First-principles data

1. wurtzite GaN [P63mc], N on Ga's site, charge -1, spin 1/2, about Cs symmetry, nucleus: Ga with 4 N at 1.85 to 1.97 Å, 3.65 Å from the atom with the most spin, mean of 2 alike: PBEsol on HSE06 geometries (remark: the isotropic part lacks core polarization) isotropic hf interaction constant a of ⁶⁹Ga -12.7 MHz, ⁶⁹Ga anisotropic hyperfine parameter b (A∥ = a + 2b) -0.65 MHz
2. Ni(CO)2 on Al/Ni-terminated NiAl(110): r²SCAN+rVV10//rev-vdW-DF2 (remark: the same calculation in rev-vdW-DF2 missed its lab check) E_f (vs. Ni(s), CH4(g), H2O(g), H2(g)) 3.57 eV
3. breaking of the Ge-Sn bond in a cluster model of GeSn, Ge(OH)3-SnH3, on reaction with F⁻ in the aqueous phase, 3 additional explicit H₂O, etchant at 1 mol L⁻¹, associative reaction path: ωB97M-V/C-PCM//B3LYP-D4 (remark: this method missed its lab check) activation free energy at 25 °C (largest rise from the reactants or any earlier minimum) 78.6 kJ mol⁻¹, lg(k/s⁻¹) per bond from Eyring theory at 25 °C and c(etchant) = 1 mol/L -1.0
4. elementary step Al(CH3)2Cl* + * → Al(CH3)2* + Cl* on RuAl(100) with Al termination: r²SCAN+rVV10//rev-vdW-DF2 (remark: this method puts whole depositions too far uphill) surface reaction energy ΔE, each adsorbate in its own cell 0.68 eV
5. HfO2 in the antipolar orthorhombic phase, space group Pbca (No. 61), 0% biaxial strain relative to the polar phase's (111) plane, lowest-energy orientation for this phase: r²SCAN+rVV10 (remark: not checked against measurements) shortest lattice parameter of the pseudocubic cell 5.001 Å, bpc (apc ≤ bpc ≤ cpc) 5.047 Å, largest pseudocubic lattice parameter 5.224 Å
6. gas-phase reaction PH⁻ → P⁻ + H: ωB97M-V//ωB97X-D3(BJ) (remark: not checked against measurements) dissociation energy at 0 K 3.34 eV
7. a-InGaZnO (In:Ga:Zn = 4:2:3), In atom (neighbours O at 2.13, 2.20, 2.21, 2.26, 2.26 and 2.33 Å; nearest metal Zn at 3.10 Å; 4.94 Å from the defect) at an O vacancy (charge +1; the missing O was bonded to 3 In and 1 Zn; nearest metals Zn at 2.0 Å, In at 2.1 Å, In at 2.5 Å, In at 3.0 Å and Zn at 3.6 Å): HSE06 on r²SCAN geometries (remark: not checked against measurements; a learned potential made the glass; it may ionize in a larger cell; this method's Ga and In couplings were 30 to 70% too small in two measured radicals; the isotropic part lacks core polarization; this form is never the stable one in HSE06) A_iso(¹¹⁵In) 204 MHz, principal value of A(¹¹⁵In) with the smallest magnitude 200 MHz, ¹¹⁵In hyperfine interaction along the principal axis of second-strongest coupling 200 MHz, principal hyperfine parameter Aii of ¹¹⁵In (largest in magnitude) 214 MHz
8. WZ AlN(0001) between Zr-terminated ZrB2(0001) plates with no voltage across them, idealized single-domain stack with sharp interfaces, film of 8 cation planes, its in-plane lattice imposed on ZrB2 (AlB2 prototype): RPBE on r²SCAN+rVV10 geometries (remark: not checked against measurements) out-of-plane internal field E_int in the film (positive if parallel to the polarization) 11.8 MV/cm
9. hexagonal NaPt3B [P6/mmm], structure optimized with r2SCAN: LAK average Fermi velocity 8.15 ×10⁵ m/s
10. clean TiN(100), tricarbonyl(trimethylenemethane)ruthenium adsorbed on a full inhibitor layer of 1,2,4-triazole (bound by triazole → C2H2N3* + ½ H2; 5.6 per nm²), 1.78 nm² supercell, gas pressure 10 Pa: transition-state theory on r²SCAN+rVV10 (remark: not checked against measurements; with estimated vibrations) base-10 logarithm of the equilibrium fractional coverage of the intact adsorbate at 250 °C, without reactions -8.2
11. hexagonal ruthenium metal (Ru) [P6_3/mmc], free-standing [2-1-10] nanowire (d = 0.62 nm), periodic cell containing 6 atoms: PBEsol on rescaled r²SCAN geometries (remark: not checked against measurements) energy ΔE above the bulk crystalline phase (T = 0 K) 1.916 eV atom⁻¹, excess energy per unit nominal surface area at 0 K 3.54 J/m2
12. pair of neutral Cd and Te atoms in vacuum, lowest state found, head-on (180° c.m. scattering), c.m. energies: scalar-relativistic CCSD(T) (remark: not checked against measurements; less sure, as one determinant describes the pair poorly) minimum approach distance at an energy of 300 eV 0.992 Å, minimum approach distance at an energy of 1000 eV 0.728 Å
13. BH3(ads) on Cl-precovered Rh(111) with an Cl areal density of 4.0 × 10^14 cm⁻², 1.01 nm² of surface per periodic cell: rev-vdW-DF2 (remark: this method missed its lab check on clean surfaces) ΔE_ads (negative for stable adsorption) -2.39 eV, ΔΔE_ads vs. clean surface (positive = weaker binding) 0.30 eV
14. wz-CoO(0001) with 5.7 bridging OH nm⁻², as a model of the native oxide on cobalt, reaction O-H* + MoO2Cl2 → O-MoO2Cl* + HCl, 1.40 nm² supercell, gas pressure 10 Pa: transition-state theory on r²SCAN+rVV10 (remark: this method missed its lab check on sticking probabilities; a lower path may exist; a structure isn't fully relaxed; other bonds change too) log10 of the reactive sticking coefficient at 250 °C 0.0
15. proton bound to O at the head-to-tail 90° domain wall on (011) in polar orthorhombic (Pca21) HfO2, a twin that exchanges b and c, by the operation (a,c,b), charge +1, defect at (0.25, 0.75, 0.25) of the non-polar parent's cell, O site 3-fold in one domain and 4-fold in the other, one defect per 74 Å² of wall, wall moving with oxygen staying in its cation tetrahedron: HSE06 on r²SCAN+rVV10 geometries (remark: not checked against measurements) total barrier to moving the same area of domain wall with no defect present 0.060 eV
16. gas-phase abstraction pathway from Zn(C2H5)2 + H to Zn(C2H4)(C2H5) + H2: transition-state theory with Eckart tunneling on ωB97M-V//ωB97X-D3(BJ) log10 of the high-pressure-limit rate constant (cm³ molecule⁻¹ s⁻¹) at 100 °C -13.9, log10 of the high-pressure-limit rate constant (cm³ molecule⁻¹ s⁻¹) at 200 °C -13.2, log10 of the high-pressure-limit rate constant (cm³ molecule⁻¹ s⁻¹) at 300 °C -12.7, log10 of the high-pressure-limit rate constant (cm³ molecule⁻¹ s⁻¹) at 400 °C -12.3
17. bare Cu(111) versus methylated amorphous SiO2 (a model of SiOCH), with 2.8 Si-CH3 and 1.4 OH per nm², initial uptake of RuO4 after the inhibitor acetylacetone (enol) (100 Pa; a full layer wherever it stays), precursor pressure of 10 Pa: transition-state theory on optB88-vdW//r²SCAN+rVV10 (no better than guessing on published processes) (remark: r2SCAN+rVV10 missed its lab check on sticking probabilities; first steps on ideal surfaces, not a film's selectivity; one patch of a glass that a learned potential made; the slab may have a lower form; this approach missed its lab check on selectivity; uptake on Cu(111) may be too high; uptake on SiOCH may be too low) log10 of the uptake rate ratio of Cu(111) to SiOCH at 150 °C 12.0, log10 of the uptake rate ratio of Cu(111) to SiOCH at 250 °C 10.5, log10 of the uptake rate ratio of Cu(111) to SiOCH at 350 °C 9.5
18. SiH3SiH2* → SiH3* + SiH2* on Si-terminated NiSi2(111): RPBE//rev-vdW-DF2 (remark: not checked against measurements) surface reaction energy ΔE, each adsorbate in its own cell -0.10 eV
19. Ca-Zr co-doped wurtzite AlN with 8.33% Ca and 8.33% Zr on the cation sites, (0001) film, +1% biaxial strain, one Al40Ca4Zr4N48 SQS, single-domain: PBEsol (remark: the same calculation in r2SCAN+rVV10 missed its lab check) piezoelectric modulus d33,f of a laterally clamped film along the surface normal 8.78 pm/V
20. gas-phase reaction between AlF3 and SiCl3 yielding AlF2 and SiCl3F by abstraction: ωB97X-D3(BJ) Al–F bond distance (reacting bond, first reactant) 1.64 Å, Mayer bond order of the first reactant's reacting aluminum–fluorine bond 1.15, q_Hirshfeld(Al) in the first reactant 0.86 e
21. pair of neutral Be and Hf atoms in vacuum, energy: CM frame, scattering: classical, potential: repulsive part, state: lowest found: scalar-relativistic LDA (remark: not checked against measurements) transport cross-section σtr at E = 100 eV 2.31 Å², transport cross-section σtr at E = 300 eV 1.30 Å², transport cross-section σtr at E = 1000 eV 0.608 Å², transport cross-section σtr at E = 3000 eV 0.269 Å²
22. an N vacancy near the interface of SiO2 on Si3N4, 0.3 Å into the amorphous Si3N4 from interface 2, at a site bonded to 3 Si: HSE06 (remark: one site in one model; this method missed its lab check) one third of the trace of the 29Si hyperfine tensor A, atom with the most spin, charge state 0 -950.0 MHz
23. short-circuited SrRuO3/BaTiO3/SrRuO3 (001) capacitor with a tetragonal P4mm film and RuO2-terminated electrodes, monodomain ferroelectric of 21 cation planes with BaO terminations, cubic-perovskite-type SrRuO3 epitaxially strained to it, atomically sharp interfaces: LDA on r²SCAN+rVV10 geometries (remark: the same calculation in r2SCAN+rVV10 missed its lab check; sensitive to spin; a band edge is near the Fermi level in r2SCAN+rVV10, so carriers may spill into the film; includes any change in the interface's bonding) switching-induced shift of the electron injection barrier (P away from minus toward the electrode) 0.76 eV
24. interstitial H in amorphous In-Ga-O with an In/Ga atomic ratio of 3/1, 180-atom cell, configuration 1: HSE06 + transition-state theory with r²SCAN prefactors (remark: a learned potential made the glass; the activation energy is too high, to judge by measurements) Arrhenius Ea of defect diffusivity D, charge +1, 100–400 °C 1.23 eV, log10 of the diffusion pre-exponential factor D0 in cm²/s, charge state +1, 100 to 400 °C -1.4
25. Zn-Ge co-doped wurtzite GaN with 8.33% Zn and 8.33% Ge on the cation sites, fully relaxed Ga40Zn4Ge4N48 supercell, one special quasi-random structure: r²SCAN+rVV10 crystal volume per cation-sublattice site 22.67 Å3, ratio of the c to the a lattice parameter 1.630, mean internal coordinate u 0.3768
26. a-InGaZnO (In:Ga:Zn = 1:3:6), Zn atom (bonded to 4 O; to 5 O without the defect; 2.88 Å from the defect) at interstitial H (charge -1; as H on metal; nearest metals Zn at 1.6 Å, Zn at 1.7 Å, Ga at 2.3 Å, Zn at 2.9 Å and Zn at 3.0 Å): LAK on r²SCAN geometries (remark: such values missed their lab check; a learned potential made the glass; usually not the lowest form at this charge) ⁶⁷Zn quadrupole coupling C_Q (eQV_zz/h) 13.5 MHz
27. rhombohedral indium gallium zinc oxide (ZnInGaO4) [R3m], Ti(i), at the chemical-potential limit giving the lowest formation energy, Δμ(Ti) = -3.92 eV (elemental reference): r²SCAN with HSE06 band edges (remark: a lower state may be missing; an unsure finite-size correction; the guest may have taken a host atom's site; not checked against measurements) defect formation enthalpy with the Fermi energy at midgap -1.03 eV
28. reaction Al(C2H5)2(hfac)* → Al(C2H5)(hfac)* + C2H5* on Al-terminated θ-CuAl2(001), hfac: hexafluoroacetylacetonate: optB88-vdW//rev-vdW-DF2 (remark: the same calculation in rev-vdW-DF2 missed its lab check; the barrier may be too low, as DFT didn't follow the whole path) Ea from the adsorbed reactant 0.52 eV, transition-state energy relative to the gas-phase reactant -2.30 eV
29. Ag_6 on bare Ge(100)-p(2×2) with tilted (buckled) dimers, no chemical reaction with the support: r²SCAN+rVV10 (remark: this method missed its lab check; may include a change of the surface itself; an atom lies within the surface) energy of the heaped or upright form less the flat-lying form 0.49 eV
30. tetragonal Cu2As [P4/nmm]: LAK (remark: not checked against measurements) areal ballistic conductance for transport normal to the (001) plane 0.590 ×10¹⁵ S/m², areal ballistic conductance for transport normal to the (100) plane 0.769 ×10¹⁵ S/m², areal ballistic conductance for transport normal to the (110) plane 0.764 ×10¹⁵ S/m², areal ballistic conductance for transport normal to the (101) plane 0.713 ×10¹⁵ S/m², areal ballistic conductance for transport normal to the (111) plane 0.737 ×10¹⁵ S/m², orientation-averaged ballistic conductance per unit area 0.712 ×10¹⁵ S/m²
31. O⁻ + RhI⁺ ion-pair channel of gas-phase RhOI under electron impact: ωB97M-V//ωB97X-D3(BJ) (remark: not checked against measurements; unsure, as CCSD(T) disagrees; includes a large, rough spin-orbit shift; a ground state's spin is unsure) thermodynamic energy threshold E_thr at 0 K 10.24 eV
32. hydrogenated amorphous silicon-carbon alloy (a-SiC:H) with 42 at.% H (model composition Si40C44H60), one NO molecule, site of lowest insertion energy in one supercell, nearest atom of the unperturbed glass 2.18 Å from its center, tightest contact O–H 1.96 Å: r²SCAN on r²SCAN+rVV10 geometries (remark: not checked against measurements; the glass is a bond-switching model; the search can miss sites where the gas takes an electron or reacts) dissolution energy (referenced to the free gas, negative if favorable) 0.25 eV